{"compound": "ScZnSn", "space_group": "Pnma", "system": "(010) surface, 8.6 Å film", "method": "r2SCAN", "theoretical bandgap [eV]": 0.00}
{"compound": "hexagonal WO3", "space_group": "P6/mmm, hexagonal", "system": "W-site Cu, 1 of 6 replaced", "method": "r2SCAN", "unit cell dimension a [Å]": 7.344, "unit-cell edge length c [Å]": 3.799, "mean distance between the dopant and its 6 nearest neighbours [Å]": 1.911, "per-atom volume change ΔV/V0 [%]": -1.160}
{"compound": "AlB3P2As2", "space_group": "P3m1", "system": "(11-20) surface, 6.7 Å film", "method": "r2SCAN", "surface energy γ [J/m^2]": 0.62}
{"compound": "tetragonal VMoRu(100) surface", "space_group": "P4/nmm, tetragonal", "system": "7.5 Å thick layer", "method": "PBEsol", "work function Φ [eV]": 3.99}
{"compound": "RuB2", "space_group": "Pmmn", "system": "Lu substituting for Ru, 1 in 8", "method": "r²SCAN+SOC", "energy of substitution [eV]": 1.85}
{"compound": "trigonal BaSrPd2P2(11-20) surface", "space_group": "P-3m1, trigonal", "system": "4.1 Å thick layer", "method": "r2SCAN", "surface energy γ [J/m^2]": 0.89}
{"compound": "monoclinic In3Ga5Se4S4", "space_group": "Pm, monoclinic", "system": "atomically thin sheet, number of layers: 1", "method": "HISS", "theoretical bandgap [eV]": 2.98}
{"compound": "SnGe5C2", "space_group": "Cm", "system": "B substituting for C (next to 4 Ge), 1 in 8", "method": "MACE-MPA-0 (machine-learned potential)", "energy of substitution [eV]": -0.71}
{"compound": "orthorhombic Cd2Hg3S3Se2(010) surface", "space_group": "Imm2, orthorhombic", "system": "6.3 Å thick layer", "method": "r²SCAN+D3(BJ)-ATM", "electron affinity [eV]": 4.45}
{"compound": "hexagonal MgYAl(10-10) surface", "space_group": "P-62m, hexagonal", "system": "12.6 Å thick layer", "method": "HSE06", "theoretical bandgap [eV]": 0.00}
{"compound": "trigonal AgCu2", "space_group": "P-3m1, trigonal", "system": "Ag-site Au, 1 of 9 replaced", "method": "PET-MAD-S 1.6 (machine-learned potential)", "energy of substitution [eV]": -0.29}
{"compound": "rhombohedral CaTiO3(10-11) surface", "space_group": "R-3, rhombohedral", "system": "17.4 Å thick layer", "method": "r²SCAN+rVV10", "electron affinity [eV]": 1.15}
{"compound": "MoPt4Ni3", "space_group": "C2/m", "method": "HSEsol", "DOS near EF (about ±0.4 eV) [states/eV per atom]": 0.365, "spin polarisation near the Fermi level [%]": -3.66, "largest atomic spin magnetic moment [μ_B]": 1.325}
{"compound": "BiNbO4", "space_group": "I41/a", "system": "neutral Nb vacancy, 24-atom cell", "experiment": "undoped BiNbO4 (phase not stated): band gap 2.6 eV", "method": "B3LYP", "remark": "doubtful: a hybrid seldom loses a moment, so this one has probably kept a false state from its start", "theoretical largest energy gap near the Fermi level [eV]": 1.363, "theoretical E_gap (HOMO-LUMO) [eV]": 0.000, "cell spin magnetic moment [μ_B]": 0.000, "largest atomic spin magnetic moment [μ_B]": 0.000}
{"compound": "hexagonal Ta2N", "space_group": "P-31m, trigonal", "system": "Ta-site Bi, 1 of 18 replaced", "method": "HSE06", "DOS near EF (about ±0.4 eV) [states/eV per atom]": 0.311}
{"compound": "tetragonal LaPdIn4Ga2", "space_group": "P4/mmm, tetragonal", "system": "neutral interstitial H atom, 32-site supercell", "method": "r2SCAN", "maximum host-atom displacement [Å]": 0.169}
{"compound": "Au5Cu", "space_group": "P4/mmm", "system": "(110) surface, 8.1 Å film", "method": "HSE06", "DOS near EF (about ±0.2 eV) [states/eV per atom]": 0.252}
{"compound": "TiAg4", "space_group": "I4/m", "system": "(100) surface, 12.8 Å film", "method": "OFR2", "remark": "doubtful: the average over energy may be far from the value at the Fermi level itself, and can even change the other way", "DOS near EF (about ±0.2 eV) [states/eV per atom]": 0.678}
{"compound": "CaMgIn", "space_group": "Pnma", "method": "MACE-MPA-0 (machine-learned potential)", "atomic volume [Å3/atom]": 28.0}
{"compound": "monoclinic KAuS3", "space_group": "C2/c, monoclinic", "method": "r2SCAN", "remark": "doubtful", "hole conductivity effective mass (directional harmonic mean) [m_0]": 1.446}
{"compound": "Nb3W", "space_group": "R-3m", "system": "neutral Nb vacancy, 32-atom cell", "method": "HSE03", "DOS near EF (about ±0.4 eV) [states/eV per atom]": 0.926}
{"compound": "tetragonal CdSn4Te5(110) surface", "space_group": "I4/mmm, tetragonal", "system": "9.4 Å thick layer", "method": "r2SCAN", "average nearest-neighbor distance [Å]": 3.013, "film thickness measured between the outermost atomic centers [Å]": 6.332, "minimum atomic pair distance r_min [Å]": 2.907}
{"compound": "CsCl-type PdAl", "method": "LDA", "remark": "doubtful", "DOS near EF (about ±0.4 eV) [states/eV per atom]": 0.340}
{"compound": "orthorhombic ordered RbI0.25Cl1.75", "space_group": "Amm2, orthorhombic", "method": "HSE06", "D_calc [g cm⁻³]": 2.475, "average nearest-neighbor distance [Å]": 2.766, "unit cell dimension a [Å]": 6.406, "b [Å]": 6.473, "unit-cell edge length c [Å]": 23.20, "mean nearest-neighbour distance of Cl [Å]": 2.383}
{"compound": "HgZn2SSe2", "space_group": "P3m1", "system": "neutral S-on-Se antisite (next to 3 Hg and 1 Zn), 24-atom cell", "method": "HSE06", "average nearest-neighbor outward relaxation at the defect site [Å]": -0.079, "maximum host-atom displacement [Å]": 0.108}
{"compound": "trigonal Ir3Si2", "space_group": "P-3m1, trigonal", "method": "PBEsol", "c33 [GPa]": 313.7, "c44 [GPa]": 146.4, "Voigt-Reuss-Hill Poisson ratio ν_VRH": 0.311, "speed of sound (longitudinal, polycrystalline) [km/s]": 5.296, "transverse elastic wave velocity in the polycrystal [km/s]": 2.772, "Debye temperature ΘD from the average sound velocity [K]": 382.9}
{"compound": "4H-AgI", "space_group": "P63mc, hexagonal", "system": "atomically thin sheet, number of layers: 3", "method": "r2SCAN", "E_vac − E_VBM [eV]": 5.94}
{"compound": "pyrochlore Mn2Sb2O7", "system": "O-site N (4-fold site), 1 of 28 replaced", "method": "r2SCAN", "remark": "not the ground state", "unit cell dimension a [Å]": 10.14, "mean distance between the dopant and its 4 nearest neighbours [Å]": 2.139, "per-atom volume change ΔV/V0 [%]": -0.250}
{"compound": "tetragonal VRu4Ge3(100) surface", "space_group": "I4/mmm, tetragonal", "system": "6.3 Å thick layer", "method": "r2SCAN", "DOS near EF (about ±0.2 eV) [states/eV per atom]": 0.494, "largest atomic spin magnetic moment [μ_B]": 0.000}
{"compound": "rhombohedral BaIrGa2", "space_group": "R-3m, rhombohedral", "method": "PET-OMat-S (machine-learned potential)", "c44 [GPa]": 19.67, "Voigt-Reuss-Hill Poisson ratio ν_VRH": 0.331, "speed of sound (longitudinal, polycrystalline) [km/s]": 3.408, "transverse elastic wave velocity in the polycrystal [km/s]": 1.711, "Debye temperature ΘD from the average sound velocity [K]": 197.6}
{"compound": "tetragonal MgIn5Se8", "space_group": "I-4m2, tetragonal", "system": "neutral interstitial N atom, 28-site supercell", "method": "PBEsol", "remark": "doubtful: it relaxed to a cell whose proportions differ from the given one's by over 8%", "DOS near EF (about ±0.4 eV) [states/eV per atom]": 0.136}
{"compound": "hexagonal Hf2Mn3Ga(10-10) surface", "space_group": "P63/mmc, hexagonal", "system": "8.5 Å thick layer", "method": "PBEsol", "DOS near EF (about ±0.2 eV) [states/eV per atom]": 1.046, "spin polarisation near the Fermi level [%]": 2.38, "largest atomic spin magnetic moment [μ_B]": 3.081}